formula & symmetry & functional & remark & heat of formation [eV atom⁻¹] \\
\hline
Hf$_{4}$RhIn & P4/mmm & DFT (LDA) & - & -0.42 \\
RbNaLi$_{2}$Te$_{2}$ & P4mm & r2SCAN+D3(BJ) & - & -1.19 \\
Sn2Sb2Te4Se & Cm & PBEsol+D3(BJ) & - & -0.17 \\
Ta$_{2}$WAl & Fm$\bar{3}$m & rev-vdW-DF2 & - & 0.00 \\
KHI2 & C2/c & r2SCAN+D3(BJ)-ATM & - & -0.99 \\
GaSiS & R$\bar{3}$m & rev-vdW-DF2 & - & -0.46 \\
Pb$_{5}$S$_{4}$Te & P3m1 & TM & doubtful: it includes the strain energy of another functional's geometry & -0.35 \\
Y$_{2}$AgSn & Fm$\bar{3}$m & DFT (LDA) & - & -0.61 \\
Zr4Zn3In & P4/mmm & DFT-r2SCAN & - & -0.32 \\
BSi$_{2}$Bi & I$\bar{4}$2d & PET-OMAD-S (machine-learned potential) & - & 0.26 \\
ScPtF$_{6}$ & P$\bar{1}$ & DFT-r2SCAN & - & -2.70 \\
In$_{3}$GaPSb$_{3}$ & R3m & DFT-HSE06 & - & -0.21 \\
Mg$_{2}$AsH & R$\bar{3}$m & PET-OMat-S (machine-learned potential) & - & -0.21 \\
Ti$_{2}$Pt$_{2}$InSb & I$\bar{4}$2d & DFT-r2SCAN & - & -0.89 \\
WPt$_{3}$Zn$_{2}$ & P4/mmm & DFT-r2SCAN & - & -0.48 \\
Ag2ZnTiTe4 (silver zinc titanium telluride) & I-4, tetragonal & N12 & - & -0.24 \\
Cd4HgTe5 & I-4m2 & DFT-PBEsol & - & -0.33 \\
Hf2PtSe4Te2 & Cm & r2SCAN+rVV10 & doubtful: it includes the strain energy of another functional's geometry & -0.98 \\
SnMoS$_{3}$Te & P3m1 & mBEEF & doubtful: it includes the strain energy of another functional's geometry & -0.27 \\
CuGa$_{3}$Bi$_{2}$Te$_{2}$ & P$\bar{4}$m2 & r2SCAN+rVV10 & - & -0.13 \\
NbWSi$_{2}$C$_{4}$ & P3m1 & MACE-MPA-0 (machine-learned potential) & - & 0.03 \\
LiAgF2 & R-3m & DFT-PBEsol & - & -1.95 \\
Cu$_{2}$MoBr$_{6}$ & R$\bar{3}$ & DFT (LDA) & doubtful: it includes the strain energy of another functional's geometry & -0.61 \\
SrMgS2O8 & P-3m1 & MS-B86bl & - & -2.01 \\